formula; space group; system; functional; remark; surface formation energy [J/m²]
orthorhombic CoGa2; #63; (001)-oriented surface, 6.9 Å thin film; DFT-PBEsol; -; 1.5
monoclinic RuAsTe; #14; (001)-oriented surface, 8.8 Å thin film; DFT (LDA); doubtful: it includes the strain energy of another functional's geometry; 1.3
cubic Sc6Ga2N; #225; (111)-oriented surface, 5.0 Å thin film; PET-MAD-S 1.6 (machine-learned potential); -; 1.4
monoclinic ordered Cd0.25Zn0.75S0.75Te0.25; #8; (010)-oriented surface, 4.0 Å thin film; DFT-PBEsol; -; 0.2
rhombohedral Ta3Ru4Al; #166; (11-20)-oriented surface, 4.4 Å thin film; DFT-PBEsol; -; 2.4
monoclinic NaO2Cl; #15; (100)-oriented surface, 5.8 Å thin film; MACE-MPA-0 (machine-learned potential); -; 0.2
HfZrCN; P3m1; (11-20) surface, 8.0 Å film; DFT-PBEsol; -; 3.1
Fe3Co2; I4/mmm; (001) surface, 21.1 Å film; EAM (force field); -; 1.8
tetragonal Mg4AlSn; #123; (101)-oriented surface, 15.4 Å thin film; vdW-DF-C09; doubtful: it includes the strain energy of another functional's geometry; 0.8
orthorhombic Ir3CoSi2; #26; (110)-oriented surface, 6.9 Å thin film; SevenNet-l3i5 (machine-learned potential); -; 2.3
trigonal Mg3Pd4Al2; #164; (10-11)-oriented surface, 10.3 Å thin film; SevenNet-0 (machine-learned potential); -; 1.3
hexagonal Zr3NiCu2Al3; #189; (10-10)-oriented surface, 11.2 Å thin film; DFT-r2SCAN; -; 2.1
tetragonal CaIr2Zn4; #139; (101)-oriented surface, 8.2 Å thin film; HSEsol; doubtful: it includes the strain energy of another functional's geometry; 1.6
monoclinic ordered InGa0.5Al0.5S3; #15; (110)-oriented surface, 8.3 Å thin film; DFT-r2SCAN; -; 0.5
tetragonal BaLa2Zn3; #123; (110)-oriented surface, 10.7 Å thin film; r2SCAN+SOC; doubtful: it includes the strain energy of another functional's geometry; 0.7
orthorhombic La2Au4Ag3; #69; (001)-oriented surface, 14.5 Å thin film; r2SCAN+SOC; doubtful: it includes the strain energy of another functional's geometry; 0.9
wolframite-type NiMoO4; #13; (001)-oriented surface, 7.3 Å thin film; SevenNet-0 (machine-learned potential); not the ground state; 0.8
cubic RbNa2Bi; #225; (110)-oriented surface, 16.9 Å thin film; DFT-HSE06; -; 0.2
tetragonal TaCo4Al3; #139; (100)-oriented surface, 10.2 Å thin film; HSE12; doubtful: it includes the strain energy of another functional's geometry; 2.0
orthorhombic AgInS2; -; (100)-oriented surface, 14.0 Å thin film; DFT-r2SCAN; -; 0.4
hexagonal Ca2Mg6Y; #191; (10-10)-oriented surface, 7.9 Å thin film; HSEsol; doubtful: it includes the strain energy of another functional's geometry; 0.7
trigonal CsPbBiCl6; #149; (11-20)-oriented surface, 11.0 Å thin film; DFT-PBEsol; -; 0.2
monoclinic Pd2Au4In3; #15; (001)-oriented surface, 5.1 Å thin film; PET-OMat-S (machine-learned potential); -; 0.6
rhombohedral ordered SnS0.2Te0.8; #166; (11-20)-oriented surface, 8.8 Å thin film; PET-MAD-S 1.6 (machine-learned potential); -; 0.2